Relaxed structures from a DFT study of a free-standing (011) film of 4 cation layers cut from polar orthorhombic (Pca21) Hf0.5Zr0.5O2; polar axis c, Hf and Zr in alternate planes, 1×2 cell, with 1 × (O²⁻ added on the positive face and O²⁻ taken off on the negative face) per 75 Å² cell, faces named by its polarization as cut

They can include metastable forms, forms that only their symmetry keeps from distorting, and reference structures, such as a clean host or a free molecule. Many lattices were held, and may come from another functional. Learned potentials proposed many of the starting structures, and made any amorphous part.

A film (8 Hf, 32 O and 8 Zr atoms), relaxed in r2SCAN+rVV10:
48
Lattice="5.2481 0 0 0.0364 14.2837 0 0 0 20.8" pbc="T T F"
O 0.177 12.553 6.978
O 4.058 1.674 7.448
O 1.343 1.749 7.53
O 4.058 8.87 7.596
Hf 0.077 0.09 7.714
O 0.891 5.444 7.89
O 3.593 4.382 8.031
O 1.31 9.213 7.954
Zr 5.093 10.756 8.036
Zr 0.077 3.389 8.121
Hf 0.223 7.46 8.067
O 3.099 11.235 8.402
Hf 2.777 1.67 9.077
O 3.915 14.007 9.115
O 4.01 6.964 9.321
O 1.305 0.058 9.408
Zr 2.491 5.359 9.38
Hf 2.861 8.966 9.424
O 0.426 11.972 9.607
O 1.645 3.344 9.661
O 1.428 7.33 9.659
O 4.53 2.578 9.825
Zr 2.422 12.364 9.826
O 4.684 9.734 9.945
O 2.11 10.424 10.77
Zr 5.085 14.158 10.915
O 3.801 4.941 10.96
O 3.205 0.947 11.192
O 1.26 5.316 11.259
Zr 5.058 6.94 11.396
O 3.262 8.047 11.405
O 3.864 12.49 11.433
Hf 0.066 3.517 11.612
Hf 0.132 10.743 11.594
O 1.204 12.786 11.806
O 0.634 1.414 11.945
O 0.561 8.691 12.109
Hf 2.724 5.178 12.802
Zr 2.487 1.607 12.901
O 3.877 3.161 12.953
O 4.593 5.972 13.028
Zr 2.369 8.832 12.975
O 1.469 3.514 13.124
O 3.863 10.496 13.056
Hf 2.663 12.197 13.101
O 1.34 10.749 13.436
O 2.166 6.945 13.636
O 2.82 14.093 13.822
